Computed values

r2SCAN+D3(BJ) run on GaAlTeS (space group P3m1), Sb substituting for Te, 1 in 9 (remark: doubtful: the moment doesn't fit the electron count, so bands are partly filled on this k-mesh) finished: net spin moment of the cell = 0.556 μB, largest spin moment on one atom = 0.089 μB
PBEsol run on wurtzite GaN (space group P63mc), Te substituting for Ga, 1 in 18 finished: net spin moment of the cell = 0.926 μB, largest spin moment on one atom = 0.145 μB
r2SCAN+rVV10 run on Ca2Ru3O8 (space group P1), F substituting for O (F_O) (site 7 of 8), substitution level 1/16 finished: net spin moment of the cell = 7 μB, largest spin moment on one atom = 1.307 μB
LDA run on α-cristobalite GeO2 (space group P41212), In substituting for Ge, 1 in 8 finished: net spin moment of the cell = 1 μB, largest spin moment on one atom = 0.283 μB
PBEsol run on LaTaO4 (space group Cmc21), In substituting for Ta, 1 in 4 finished: net spin moment of the cell = 2 μB, largest spin moment on one atom = 0.577 μB
PBEsol run on Bi2Sb2Se3Te3, neutral Sb-on-Te antisite (3-fold site) in a sheet, 20-atom cell (remark: doubtful) finished: net spin moment of the cell = 0.291 μB, largest spin moment on one atom = 0.040 μB
PBEsol run on Na2Li2RuO4 (space group C2/m), Zn substituting for Li (Zn_Li), substitution level 1/6 (remark: not the ground state) finished: net spin moment of the cell = 5 μB, largest spin moment on one atom = 1.011 μB
LDA run on Al2PAs (space group P3m1), neutral vacant As site (Va_As) (site 4 of 4), 64-atom simulation cell (remark: doubtful: the moment doesn't fit the electron count, so bands are partly filled on this k-mesh) finished: net spin moment of the cell = 0.556 μB, largest spin moment on one atom = 0.095 μB
PBEsol run on FeSbSe (space group P21/c), Mn substituting for Fe (Mn_Fe), substitution level 1/12 finished: net spin moment of the cell = 1 μB, largest spin moment on one atom = 0.989 μB
MS0 run on chalcopyrite CuGaS2 (space group I-42d), Hf substituting for Cu, 1 in 8 (remark: doubtful: the moment doesn't fit the electron count, so bands are partly filled on this k-mesh) finished: net spin moment of the cell = 1.666 μB, largest spin moment on one atom = 0.653 μB
PBEsol+D3(BJ) run on ZnAl2SnO6 (space group R3), neutral antisite Zn on the Al sublattice (Zn_Al) (site 2 of 2), 40-atom simulation cell finished: net spin moment of the cell = 0.953 μB, largest spin moment on one atom = 0.069 μB
r2SCAN+rVV10 run on CsMnTe2 (space group P-1), Mg substituting for Mn, 1 in 8 (remark: doubtful: the moment doesn't fit the electron count, so bands are partly filled on this k-mesh) finished: net spin moment of the cell = 3.167 μB, largest spin moment on one atom = 4.066 μB
r2SCAN run on Hg2Zn5S6Te (space group R3m), F substituting for S (site 2 of 6), 1 in 18 (remark: doubtful: the moment doesn't fit the electron count, so bands are partly filled on this k-mesh) finished: net spin moment of the cell = 0.556 μB, largest spin moment on one atom = 0.043 μB
HSE06 run on β-InSe, Co substituting for Se (Co_Se), with 25% cobalt (remark: doubtful) finished: net spin moment of the cell = 0.000 μB, largest spin moment on one atom = 0.000 μB
HSE06 run on CmO2 (space group Fm-3m), F substituting for O (F_O), substitution level 1/16 finished: net spin moment of the cell = 49 μB, largest spin moment on one atom = 6.246 μB
AK13 run on tetragonal SrHfO3 (space group I4/mcm), Ru substituting for Hf (Ru_Hf), substitution level 1/6 finished: net spin moment of the cell = 2.006 μB, largest spin moment on one atom = 1.501 μB